Computed values

crystal	space group	case	theory	remark	result
Si	-	arsenic at a substitutional site neighboring interstitial silicon, net spin 1 μB at charge +2 and 0 μB at charge +1, in a metastable form at charge +1	DD-r2SCAN	one charge is never the lowest (negative U); it has rearranged away from the named sites; the pair isn't bound at some charges; such barriers missed their lab check, and real ones can be far lower	ΔE$_{b}$ for e⁻ capture (Marcus), initial charge state +2 0.31 eV; non-radiative hole-capture barrier by Marcus theory, starting from charge state +1 0.01 eV
3C-SiC	F-43m	Cu on Si's site, net spin 2 μB at charge -1 and 1 μB at charge -2	DD-r2SCAN	the spin is unsure; such barriers missed their lab check, and real ones can be far lower	ΔE$_{b}$ for e⁻ capture (Marcus), initial charge state -1 0.04 eV
ordered Hf$_{0.5}$Zr$_{0.5}$O$_{2}$	Pc, monoclinic	carbon incorporated on the oxygen sublattice neighboring an interstitial hydrogen atom, on the O site with 1 Hf + 2 Zr neighbours at a mean 2.11 Å, net spin 0 μB at charge +1 and 1 μB at charge 0	r2SCAN meta-GGA	a lower electronic state was found; one charge is never the lowest (negative U); the carrier changes its orbital on the way; one vibration describes it poorly; the host also self-traps holes; from an extrapolated curve; such barriers missed their lab check, and real ones can be far lower	non-radiative hole-capture barrier by Marcus theory, starting from charge state 0 0.01 eV
rutile TiO$_{2}$	-	copper incorporated on the titanium sublattice, net spin 1 μB at charge -2 and 0 μB at charge -3	HSE06 hybrid DFT	the carrier changes its orbital on the way; depends on the cell's size; the host also self-traps holes; such barriers missed their lab check, and real ones can be far lower	non-radiative hole-capture barrier by Marcus theory, starting from charge state -3 1.55 eV
zinc-blende GaP	F-43m	Cu on Ga's site, net spin 1 μB at charge -1 and 0 μB at charge -2	HISS	such barriers missed their lab check, and real ones can be far lower	non-radiative hole-capture barrier by Marcus theory, starting from charge state -2 1.02 eV
β-Ga$_{2}$O$_{3}$	-	potassium incorporated on the gallium sublattice, on the Ga site with 4 O neighbours at a mean 1.84 Å, net spin 4 μB at charge +2 and 3 μB at charge +1, in a metastable form at charge +1	DD-r2SCAN	the same atoms are lower as another defect; the spin is unsure; such barriers missed their lab check, and real ones can be far lower	ΔE$_{b}$ for e⁻ capture (Marcus), initial charge state +2 1.92 eV
alpha-Al2O3	R-3c	interstitial Pt, net spin 1 μB at charge +1 and 0 μB at charge 0	DD-r2SCAN	other motions may carry the capture; one vibration describes it poorly; such barriers missed their lab check, and real ones can be far lower	ΔE$_{b}$ for e⁻ capture (Marcus), initial charge state +1 1.04 eV
GaAs	-	interstitial arsenic, net spin 0 μB at charge +1 and 1 μB at charge 0, in a metastable form at charge +1	DD-r2SCAN	such barriers missed their lab check, and real ones can be far lower	ΔE$_{b}$ for e⁻ capture (Marcus), initial charge state +1 1.06 eV; hole capture barrier E$_{b}$ (classical, CCD, initial charge state q = 0) 0.02 eV; non-radiative hole-capture barrier by Marcus theory, starting from charge state 0 0.02 eV
α-quartz SiO2	P3221	vacancy of O next to interstitial H, net spin 1 μB at charge 0 and 0 μB at charge -1, in a metastable form at charge 0	DD-r2SCAN	one charge is never the lowest (negative U); other motions may carry the capture; the carrier moves to other atoms on the way, and a lower barrier may exist; one vibration describes it poorly; such barriers missed their lab check, and real ones can be far lower	non-radiative hole-capture barrier by Marcus theory, starting from charge state -1 1.91 eV
bixbyite In$_{2}$O$_{3}$	Ia$\bar{3}$, cubic	molybdenum incorporated on the indium sublattice neighboring the indium vacancy, on the In site with 6 O neighbours at a mean 2.19 Å and the In site with 6 O neighbours at a mean 2.19 Å, net spin 0 μB at charge +2 and 1 μB at charge +1, in a metastable form at charge +1	HSE06 hybrid DFT	one charge is never the lowest (negative U); the host also self-traps holes; from an extrapolated curve; such barriers missed their lab check, and real ones can be far lower	non-radiative hole-capture barrier by Marcus theory, starting from charge state +1 0.22 eV
monoclinic HfO$_{2}$	P2$_{1}$/c, monoclinic	nitrogen incorporated on the oxygen sublattice neighboring nitrogen incorporated on the oxygen sublattice, on the O site with 3 Hf neighbours at a mean 2.08 Å and the O site with 3 Hf neighbours at a mean 2.08 Å, net spin 0 μB at charge 0 and 1 μB at charge -1, in a metastable form at charge -1	r2SCAN meta-GGA	it has rearranged away from the named sites; one charge is never the lowest (negative U); from an extrapolated curve; such barriers missed their lab check, and real ones can be far lower	ΔE$_{b}$ for e⁻ capture (Marcus), initial charge state 0 0.10 eV
wurtzite AlN	P63mc	Os on Al's site, net spin 0 μB at charge +1 and 1 μB at charge 0	DD-r2SCAN	such barriers missed their lab check, and real ones can be far lower	ΔE$_{b}$ for e⁻ capture (Marcus), initial charge state +1 1.50 eV; non-radiative hole-capture barrier by Marcus theory, starting from charge state 0 2.40 eV
diamond (C)	-	nitrogen-vacancy (NV) center, net spin 2 μB at charge -1 and 1 μB at charge -2	DD-r2SCAN	such barriers missed their lab check, and real ones can be far lower	ΔE$_{b}$ for e⁻ capture (Marcus), initial charge state -1 0.36 eV